First-principles data

- V5Ru (Cmmm), +0.75% biaxial strain in the (100) plane: PBEsol density of states within about 0.2 eV of the Fermi level 0.972 states/eV per atom, energy relative to the unstrained cell 1.341 meV/atom, mean in-plane stress, positive in tension 2.055 GPa
- Zn2ZrN2 (P-3m1), on the lattice of Mg2ZrN2: HSE06 density of states within about 0.2 eV of the Fermi level 0.083 states/eV per atom
- IrCu2Al3 (Cmmm): r2SCAN density of states within about 0.2 eV of the Fermi level 0.221 states/eV per atom, Drude plasma energy (mean over directions) 5.401 eV, resistivity times mean free path, ρλ (mean over directions) 14.86 10⁻¹⁶ Ω m²
- TaS2 (R-3m), +6.75% shear strain between [11-20] and [1-100]: LDA density of states within about 0.2 eV of the Fermi level 0.516 states/eV per atom, mean Fermi velocity 5.272 10⁵ m/s
- TaMoCN (Imm2): LDA density of states within about 0.2 eV of the Fermi level 0.077 states/eV per atom
- AgCu3 (Cmmm): TM density of states within about 0.2 eV of the Fermi level 0.299 states/eV per atom, mean Fermi velocity 9.827 10⁵ m/s
- NiAgIn (Imma): HSE06 density of states within about 0.2 eV of the Fermi level 0.317 states/eV per atom
- AgAuTe2 (C2/m): r2SCAN+SOC density of states within about 0.2 eV of the Fermi level 0.226 states/eV per atom, mean Fermi velocity 5.221 10⁵ m/s
- CuAlSe2 (R3m): r2SCAN+D3(BJ) density of states within about 0.2 eV of the Fermi level 0.055 states/eV per atom, energy relative to the I-42d structure 100.0 meV/atom
- TiTaMo4 (Cmmm): r2SCAN-L density of states within about 0.2 eV of the Fermi level 0.602 states/eV per atom
- beta-Ta2H (C222): PBEsol density of states within about 0.2 eV of the Fermi level 0.505 states/eV per atom, mean Fermi velocity 5.384 10⁵ m/s, Drude plasma energy (mean over directions) 6.096 eV, resistivity times mean free path, ρλ (mean over directions) 8.533 10⁻¹⁶ Ω m²
- V3Mo5 (P4/mmm), -1.5% biaxial strain in the (001) plane, other dimensions held: SG4 density of states within about 0.2 eV of the Fermi level 0.550 states/eV per atom, energy relative to the unstrained cell 12.64 meV/atom, mean in-plane stress, positive in tension -9.651 GPa
- SrAg2PbS4 (I-42m): LDA density of states within about 0.2 eV of the Fermi level 0.518 states/eV per atom
- Zr2ZnAl (Cmmm): WC density of states within about 0.2 eV of the Fermi level 0.705 states/eV per atom, mean Fermi velocity 3.507 10⁵ m/s
- zincblende SnGe, at 2 GPa: r2SCAN+D3(BJ) density of states within about 0.2 eV of the Fermi level 0.008 states/eV per atom
- Si3C (P-3m1), +3% uniaxial strain along [11-20], other dimensions held: r2SCAN density of states within about 0.2 eV of the Fermi level 0.136 states/eV per atom, energy relative to the unstrained cell 7.851 meV/atom, uniaxial stress, positive in tension 5.642 GPa
- Hf3SnC (Pm-3m): LAK density of states within about 0.2 eV of the Fermi level 0.774 states/eV per atom
- CaYTiPt2 (I-4m2), on the lattice of CaScTiPt2: r2SCAN density of states within about 0.2 eV of the Fermi level 0.747 states/eV per atom, Drude plasma energy (mean over directions) 2.894 eV, Drude plasma energy (in the basal plane) 2.898 eV, Drude plasma energy (along c) 2.887 eV, resistivity times mean free path, ρλ (mean over directions) 17.16 10⁻¹⁶ Ω m², resistivity times mean free path, ρλ (in the basal plane) 17.30 10⁻¹⁶ Ω m²
- Ta2Si (I4/mcm), +2.4% biaxial strain in the (110) plane, other dimensions held: PBEsol density of states within about 0.2 eV of the Fermi level 0.573 states/eV per atom, energy relative to the unstrained cell 28.36 meV/atom, mean in-plane stress, positive in tension 11.25 GPa
- NiPtAl2 (P4/mmm), +0.8% uniaxial strain along [001]: r2SCAN+rVV10 density of states within about 0.2 eV of the Fermi level 0.417 states/eV per atom, mean Fermi velocity 6.529 10⁵ m/s, energy relative to the unstrained cell 0.259 meV/atom, uniaxial stress, positive in tension 0.749 GPa
- TiCoGe (P-62m), -3.6% uniaxial strain along [11-20]: PBEsol+SOC density of states within about 0.2 eV of the Fermi level 0.803 states/eV per atom, largest spin moment on one atom 0.046 μB
- Cu2HgSnSTe3 (Cm), at 3 GPa: PBEsol density of states within about 0.2 eV of the Fermi level 0.070 states/eV per atom
- HfAuAl (P63/mmc): optPBE-vdW density of states within about 0.2 eV of the Fermi level 0.814 states/eV per atom, energy relative to the F-43m structure 3.14 meV/atom
- BaNi3Ag2 (P6/mmm): TM density of states within about 0.2 eV of the Fermi level 0.921 states/eV per atom